bare Cu(111), ordered monolayer of the alcohol C12H26O (R-OH → RO* + ½ H2, R = dodecyl), 4.55 molecules per nm², 1 per cell by rev-vdW-DF2 (remark: this kind of calculation missed its lab check; such tilts were far too large) => polar angle of the tail axis measured from the substrate normal 38 °